At the r2SCAN + transition-state theory level, (H$_{2}$)_i in amorphous In–Ga–Zn–O (In:Ga:Zn = 4:1:1) (mean of void-adjacent sites) (remark: a learned potential made the glass; not checked against measurements) shows a log10 of the lowest-barrier hop's rate per second, charge 0, H$_{2}$ moving to another site, at 100 °C of -1.8.
At the HISS + transition-state theory with r2SCAN prefactors level, interstitial hydrogen in amorphous indium gallium zinc oxide (In:Ga:Zn = 5:1:3) (site-averaged value) (remark: a learned potential made the glass; not checked against measurements; leaves out hops that are too fast for the theory, which lowers the mean) shows a log10 of the proton hop rate (s⁻¹) to another O, lowest-barrier hop, charge state +1, 400 °C of 7.4.
According to r2SCAN + transition-state theory, F-doped amorphous In-Ga-O (one F_O, In:Ga = 1:1) (site-averaged value) (remark: a learned potential made the glass; not checked against measurements; a lower hop is often missed; one hop doesn't show how mobile it is) has a log10 of the F hopping rate in s⁻¹ over the lowest barrier, charge state +1, at 100 °C of -3.6, a log10 of the F hopping rate in s⁻¹ over the lowest barrier, charge state +1, at 250 °C of 1.1 and a log10 of the F hopping rate in s⁻¹ over the lowest barrier, charge state +1, at 400 °C of 3.7.
At the HSE06 (relaxed in HSE06) + transition-state theory with r2SCAN prefactors level, low-density amorphous InGaZnO$_{4}$ (mass density 4.75 g/cm³) containing an Cl_i defect (site-averaged value) (remark: a learned potential made the glass; not checked against measurements; a lower hop is often missed; one hop doesn't show how mobile it is) shows a log10 of the Cl hopping rate in s⁻¹ over the lowest barrier, charge state -1, at 100 °C of 1.1, a log10 of the Cl hopping rate in s⁻¹ over the lowest barrier, charge state -1, at 250 °C of 4.2 and a log10 of the Cl hopping rate in s⁻¹ over the lowest barrier, charge state -1, at 400 °C of 6.0.
According to HSE06 (relaxed in HSE06) + transition-state theory with r2SCAN prefactors, interstitial fluorine in amorphous indium gallium zinc oxide (In:Ga:Zn = 3:2:1) (site-averaged value) (remark: a learned potential made the glass; not checked against measurements; a lower hop is often missed; one hop doesn't show how mobile it is) has a log10 of the F hopping rate in s⁻¹ over the lowest barrier, charge state -1, at 100 °C of -0.1, a log10 of the F hopping rate in s⁻¹ over the lowest barrier, charge state -1, at 250 °C of 3.6 and a log10 of the F hopping rate in s⁻¹ over the lowest barrier, charge state -1, at 400 °C of 5.7.